Calculated properties

Crystal  System  Functional  Remark  Nearest-neighbor distance of Pb [Å]
added Pb atom in a-Al₂O₃  net charge +1, mean of per-cell minimum-energy sites  r2SCAN  this method missed its lab check; a learned potential made the glass  2.40